Q: What does r2SCAN meta-GGA give for Mg2Co3P (No. 194)?
A: The quadrupole coupling size (Co) is 21.9 MHz, the highest NQR line (Co) is 4.54 MHz, the field gradient Vzz (P) is -2.73 ×10²¹ V/m² and the field gradient's asymmetry (P) is 0.00.

Task: estimate the r2SCAN meta-GGA result for LuNiC2 (No. 38).
Answer: quadrupole coupling size (Ni) 2.67 MHz, highest NQR line (Ni) 1.46 MHz, field gradient Vzz (C) -2.58 ×10²¹ V/m² and field gradient's asymmetry (C) 0.24

Q: What does r2SCAN meta-GGA give for La2NiRh3 (No. 166)?
A: The quadrupole coupling size (Ni) is 9.16 MHz, the highest NQR line (Ni) is 4.58 MHz, the field gradient Vzz (Rh) is -10.6 ×10²¹ V/m² and the field gradient's asymmetry (Rh) is 0.40.

Q: What does r2SCAN+rVV10 give for KNaPb2As2 (P3m1)?
A: The quadrupole coupling size (Na) is 0.501 MHz and the highest NQR line (Na) is 0.251 MHz.

Q: What does r2SCAN+U+rVV10 give for NaLiCoBr4 (I-4)?
A: The quadrupole coupling size (Li) is 0.055 MHz, the highest NQR line (Li) is 0.027 MHz, the field gradient Vzz (Co) is 6.06 ×10²¹ V/m², the field gradient's asymmetry (Co) is 0.00, the quadrupole coupling size (Co) is 61.6 MHz and the highest NQR line (Co) is 13.2 MHz.

Q: What does r2SCAN meta-GGA give for strontium diazenide (No. 15)?
A: The quadrupole coupling size (N) is 0.587 MHz and the highest NQR line (N) is 0.485 MHz.

Task: estimate the r2SCAN+rVV10 result for In2ZrI4Cl2 (No. 12).
Answer: quadrupole coupling size (Zr) 48.6 MHz, highest NQR line (Zr) 14.6 MHz, field gradient Vzz (I) -14.9 ×10²¹ V/m², field gradient's asymmetry (I) 0.80, quadrupole coupling size (I) 248 MHz and highest NQR line (I) 67.8 MHz

Task: estimate the r2SCAN meta-GGA result for Nb2RuAu (No. 139).
Answer: quadrupole coupling size (Ru) 18.4 MHz and highest NQR line (Ru) 5.51 MHz

Task: estimate the r2SCAN meta-GGA result for NiCuAu (No. 12).
Answer: quadrupole coupling size (Cu) 1.17 MHz and highest NQR line (Cu) 0.602 MHz

Task: estimate the r2SCAN+rVV10 result for RbPuGeSe4 (No. 2).
Answer: quadrupole coupling size (Ge) 11.4 MHz and highest NQR line (Ge) 1.85 MHz

Task: estimate the r2SCAN meta-GGA result for KNaCaMg5Si8O22F2 (No. 5).
Answer: quadrupole coupling size (Na) 2.54 MHz, highest NQR line (Na) 1.44 MHz, field gradient Vzz (Ca) 4.01 ×10²¹ V/m², field gradient's asymmetry (Ca) 0.88, quadrupole coupling size (Ca) 3.96 MHz and highest NQR line (Ca) 0.778 MHz

Q: What does r2SCAN+U give for VAsO2 (No. 12)?
A: The quadrupole coupling size (As) is 211 MHz, the highest NQR line (As) is 105 MHz, the field gradient Vzz (O) is 4.89 ×10²¹ V/m², the field gradient's asymmetry (O) is 0.20, the quadrupole coupling size (O) is 3.03 MHz and the highest NQR line (O) is 0.902 MHz.

Task: estimate the r2SCAN meta-GGA result for La2Pd3Sb (No. 194).
Answer: quadrupole coupling size (Sb) 65.6 MHz and highest NQR line (Sb) 19.7 MHz

Q: What does r2SCAN meta-GGA give for Zr3Pt2AuZn3 (No. 189)?
A: The quadrupole coupling size (Zn) is 7.70 MHz and the highest NQR line (Zn) is 2.09 MHz.

Task: estimate the r2SCAN meta-GGA result for MgTi2NiPt2Zn2 (P-4m2).
Answer: quadrupole coupling size (Ti) 3.59 MHz, highest NQR line (Ti) 0.769 MHz, field gradient Vzz (Ni) -1.41 ×10²¹ V/m², field gradient's asymmetry (Ni) 0.04, quadrupole coupling size (Ni) 5.52 MHz and highest NQR line (Ni) 2.76 MHz

Task: estimate the r2SCAN meta-GGA result for BaLa2PdO5 (No. 127).
Answer: quadrupole coupling size (La) 42.6 MHz and highest NQR line (La) 8.94 MHz

Task: estimate the r2SCAN meta-GGA result for Ni4CuN (No. 15).
Answer: quadrupole coupling size (N) 0.398 MHz and highest NQR line (N) 0.365 MHz

Q: What does r2SCAN+rVV10 give for K6Na3GaP4 (P63/mmc)?
A: The quadrupole coupling size (Na) is 1.90 MHz, the highest NQR line (Na) is 0.972 MHz, the field gradient Vzz (Ga) is 15.0 ×10²¹ V/m², the field gradient's asymmetry (Ga) is 0.00, the quadrupole coupling size (Ga) is 62.0 MHz and the highest NQR line (Ga) is 31.0 MHz.

Task: estimate the r2SCAN+rVV10 result for LaCeCu2Bi2Sb2 (P4mm).
Answer: quadrupole coupling size (Cu) 2.27 MHz, highest NQR line (Cu) 1.13 MHz, field gradient Vzz (Bi) -81.7 ×10²¹ V/m², field gradient's asymmetry (Bi) 0.03, quadrupole coupling size (Bi) 833 MHz and highest NQR line (Bi) 139 MHz

Q: What does r2SCAN meta-GGA give for Ca2Pd6As3 (P-62m)?
A: The quadrupole coupling size (As) is 13.8 MHz and the highest NQR line (As) is 7.62 MHz.

Task: estimate the r2SCAN meta-GGA result for Mg8In2Sb (No. 12).
Answer: quadrupole coupling size (Sb) 50.0 MHz and highest NQR line (Sb) 14.6 MHz

Task: estimate the r2SCAN meta-GGA result for KLiRhF5 (No. 15).
Answer: quadrupole coupling size (Li) 0.051 MHz, highest NQR line (Li) 0.027 MHz, field gradient Vzz (Rh) 4.74 ×10²¹ V/m² and field gradient's asymmetry (Rh) 0.95

Q: What does r2SCAN meta-GGA give for Sc4Ni2PdZn (No. 166)?
A: The quadrupole coupling size (Pd) is 7.37 MHz, the highest NQR line (Pd) is 2.21 MHz, the field gradient Vzz (Zn) is -0.21 ×10²¹ V/m², the field gradient's asymmetry (Zn) is 0.00, the quadrupole coupling size (Zn) is 0.614 MHz and the highest NQR line (Zn) is 0.184 MHz.

Task: estimate the r2SCAN+rVV10 result for Sr2ZnBiSb (No. 11).
Answer: quadrupole coupling size (Bi) 285 MHz, highest NQR line (Bi) 44.9 MHz, field gradient Vzz (Sb) 21.8 ×10²¹ V/m², field gradient's asymmetry (Sb) 0.51, quadrupole coupling size (Sb) 286 MHz and highest NQR line (Sb) 82.0 MHz

Q: What does r2SCAN+rVV10 give for C11H17NO3S (No. 2)?
A: The quadrupole coupling size (S) is 4.11 MHz and the highest NQR line (S) is 2.16 MHz.

Q: What does r2SCAN meta-GGA give for La2MgCo5B2 (No. 127)?
A: The quadrupole coupling size (Mg) is 2.16 MHz, the highest NQR line (Mg) is 0.627 MHz, the field gradient Vzz (B) is 0.34 ×10²¹ V/m², the field gradient's asymmetry (B) is 0.33, the quadrupole coupling size (B) is 0.339 MHz and the highest NQR line (B) is 0.172 MHz.

Q: What does r2SCAN meta-GGA give for K2ThGe2O6 (C2/m)?
A: The quadrupole coupling size (Th) is 627 MHz, the highest NQR line (Th) is 179 MHz, the field gradient Vzz (Ge) is -3.52 ×10²¹ V/m², the field gradient's asymmetry (Ge) is 0.23, the quadrupole coupling size (Ge) is 16.7 MHz and the highest NQR line (Ge) is 2.77 MHz.

Q: What does r2SCAN+rVV10 give for Cs3La3UTe8 (R-3m)?
A: The quadrupole coupling size (La) is 15.2 MHz and the highest NQR line (La) is 3.26 MHz.

Q: What does r2SCAN meta-GGA give for ScCuBeP2 (No. 156)?
A: The quadrupole coupling size (Cu) is 6.90 MHz, the highest NQR line (Cu) is 3.45 MHz, the field gradient Vzz (Be) is -0.04 ×10²¹ V/m², the field gradient's asymmetry (Be) is 0.00, the quadrupole coupling size (Be) is 0.056 MHz and the highest NQR line (Be) is 0.028 MHz.

Q: What does r2SCAN meta-GGA give for BiHfNbO6 (P42nm)?
A: The quadrupole coupling size (Hf) is 751 MHz, the highest NQR line (Hf) is 152 MHz, the field gradient Vzz (Nb) is -3.85 ×10²¹ V/m², the field gradient's asymmetry (Nb) is 0.37, the quadrupole coupling size (Nb) is 29.8 MHz and the highest NQR line (Nb) is 4.91 MHz.

Q: What does r2SCAN meta-GGA give for Zr4NiZn (No. 97)?
A: The quadrupole coupling size (Ni) is 1.30 MHz, the highest NQR line (Ni) is 0.651 MHz, the field gradient Vzz (Zn) is 2.41 ×10²¹ V/m², the field gradient's asymmetry (Zn) is 0.00, the quadrupole coupling size (Zn) is 7.11 MHz and the highest NQR line (Zn) is 2.13 MHz.

Task: estimate the r2SCAN+rVV10 result for C4H4Br2O2 (Pbca).
Answer: quadrupole coupling size (Br) 570 MHz and highest NQR line (Br) 285 MHz